Simulation summary

1. Ga3BO6 (Pnma): r2SCAN density ρ 5.72 g/cc, E_hull (compound itself excluded from the hull) 24 meV/atom, cohesive energy per atom 5.37 eV per atom
2. TiRh3 (Pm-3m, #221): r2SCAN density ρ 10.62 g/cc, E_hull (compound itself excluded from the hull) -58 meV/atom, cohesive energy per atom 5.92 eV per atom, DOS at the Fermi level 0.83 per eV per atom; vs experiment: density = 10.51 g/cm³
3. ThPd2Ge2 (P4/nmm, #129): r2SCAN density ρ 10.34 g/cc, E_hull (compound itself excluded from the hull) 8 meV/atom, cohesive energy per atom 5.21 eV per atom, DOS at the Fermi level 0.37 per eV per atom
4. arsenopyrite-type FeSbS: r2SCAN density ρ 7.06 g/cc, E_hull (compound itself excluded from the hull) 114 meV/atom, cohesive energy per atom 3.64 eV per atom; vs experiment: density = 6.72 g/cm³ (gudmundite, mineral, specific gravity)
5. Na3LiW2O8 (P1, #1): r2SCAN+rVV10 density ρ 5.69 g/cc, E_hull (compound itself excluded from the hull) 62 meV/atom, cohesive energy per atom 5.50 eV per atom
6. Rb6ZnS4 (P63mc, #186): r2SCAN+rVV10 density ρ 3.36 g/cc, E_hull (compound itself excluded from the hull) -14 meV/atom, cohesive energy per atom 2.98 eV per atom
7. RbCO2N6 (P-1, #2): r2SCAN+rVV10 density ρ 2.63 g/cc, cohesive energy per atom 4.36 eV per atom
8. NbRuOsGa (F-43m, #216): r2SCAN density ρ 12.76 g/cc, cohesive energy per atom 6.38 eV per atom, DOS at the Fermi level 0.053 per eV per atom
9. KPt2Si2 (P4/nmm, #129): r2SCAN density ρ 8.77 g/cc, E_hull (compound itself excluded from the hull) 133 meV/atom, cohesive energy per atom 4.86 eV per atom, DOS at the Fermi level 0.48 per eV per atom
10. Li4RuRhSi3 (Imm2): r2SCAN density ρ 3.68 g/cc, E_hull (compound itself excluded from the hull) 258 meV/atom, cohesive energy per atom 3.84 eV per atom, DOS at the Fermi level 0.25 per eV per atom
11. V2O5 (C2/m, #12): r2SCAN+rVV10 density ρ 3.46 g/cc, E_hull (compound itself excluded from the hull) 35 meV/atom, cohesive energy per atom 5.90 eV per atom; vs experiment: V2O5 (Pmmn): density = 3.357 g/cm³, cohesive energy = 5.6292 eV per atom (0 K)
12. YTeCl (C2/m, #12): r2SCAN+rVV10 density ρ 4.28 g/cc, cohesive energy per atom 4.77 eV per atom